Simulation summary

Sc3LaS6 (#44)
functional: r²SCAN
atomic volume: 22 A^3/atom

Ag2Pd3 (#123), ε_biax = -1% in the (001) plane
functional: GGA-PBEsol
atomic volume: 15 A^3/atom

Cd3SSe2 (#156), +2.4% uniaxial strain parallel to [0001]
functional: SevenNet-l3i5+D3(BJ) (machine-learned potential)
atomic volume: 28 A^3/atom

Y2ZnGeN4 (#121)
functional: GGA-PBEsol
atomic volume: 15 A^3/atom

Ti5Co4Nb (#123), at a pressure of 6 GPa
functional: CHGNet 0.3.0 (machine-learned potential)
atomic volume: 14 A^3/atom

LuClAt2 (#160)
functional: PET-MAD-S 1.6+D3(BJ) (machine-learned potential)
atomic volume: 35 A^3/atom

Au4Ti (#62), ε_biax = -0.75% in the (001) plane
functional: r²SCAN
atomic volume: 17 A^3/atom

TiNbSe2Te2 (C2/m)
functional: r2SCAN+D3(BJ)
atomic volume: 25 A^3/atom